First-principles data

| Formula | Theory | Shortest Hf–N bond length between adsorbate and surface [Å] | d_min(Hf_ads-Hf_surf) [Å] | Shortest Cl–Hf bond length between adsorbate and surface [Å] | Shortest N–Hf bond length between adsorbate and surface [Å] | Length of the Hf–Cl bond in the adsorbed state [Å] | Length of the Hf–N bond in the adsorbed state [Å] |
|---|---|---|---|---|---|---|---|
| HfNCl adsorbed on Hf/N-terminated HfN(100) | rev-vdW-DF2 | 2.09 | 2.98 | 2.66 | 1.96 | 2.60 | 1.92 |